compound, symmetry, case, theory, remark, ionization potential [eV]
CsClF (110), I4/mmm, 9.0 Å film, r2SCAN, -, 6.41
ZrTiS4, P2/m, "ultrathin sheet, 1 layer", BEEF-vdW, -, 6.51
Cs2ZrCl4Br2 (001), C2/m, 12.2 Å film, r2SCAN, -, 6.79
CoRhF6 (11-20), R-3, 7.4 Å film, r2SCAN+rVV10, -, 7.69
scheelite-type LuVO4 (101), -, 9.0 Å film, r2SCAN, -, 6.42
Na2CrO4 (100), I-42m, 5.5 Å film, PBEsol, -, 6.36
Mg2Zn3STe4, R3m, "(11-20) surface, 8.6 Å film", PBEsol, -, 5.39
Sb6S4Te5, -, "neutral Te-on-S antisite (site 1 of 4) in a sheet, 30-atom cell", HSE12, doubtful, 5.31